B4CoFe4Ni (C2/m) by PET-OMat-S (machine-learned potential) => cell volume per atom 8.7 Å³ per atom